compound, system, method, remark, reverse barrier (from the adsorbed products) [eV]
(2×1)-reconstructed Si(100) surface with each dimer atom capped by a single H, "etch step (*Si)2(*SiH)Si(OH) + H2O(g) + NH3(g) → (*Si)(*SiH)Si(OH)2 + *SiH + NH3(g) (H2O breaking the Si-Si back bond, with NH3 as the proton's relay), cell area 1.18 nm²", rev-vdW-DF2//r2SCAN+rVV10, r2SCAN+rVV10 missed its lab check on barriers; a higher saddle may lie on the way; the saddle covers only a later part of the step; the saddle covers only part of the step, 1.24
"hydroxylated α-cristobalite SiO2(101) (4.9 OH/nm², single silanols)", "etch step (*O)SiF3 + CH3F(g) → *OCH3 + SiF4(g) (CH3F breaking the last Si-O back bond; once the site has reacted with 2 HF), cell area 1.63 nm²", HSE06-D3(BJ)//r2SCAN+rVV10 with a ωB97M-V cluster correction, r2SCAN+rVV10 missed its lab check on barriers; a higher saddle may lie on the way; the saddle covers only a later part of the step; the saddle covers only part of the step, 2.52